- CHCHCHCHC* + O* -> CHCCHCHC* + OH* on Ru (10-11): r2SCAN+rVV10//rev-vdW-DF2 (remark: the same calculation in rev-vdW-DF2 missed its lab check) reaction barrier referenced to the separately adsorbed reactants 1.86 eV
- N<sub>2</sub>H<sub>4</sub>* + Cl* → NH<sub>2</sub>NH* + HCl* on Mo(110) (5.3 Cl/nm² precoverage), surface cell area 1.12 nm²: optB88-vdW//rev-vdW-DF2 (remark: the same calculation in rev-vdW-DF2 missed its lab check on clean surfaces' barriers; the layer rearranges into a higher form than its reference, and a lower one may exist) reaction barrier referenced to the separately adsorbed reactants 1.36 eV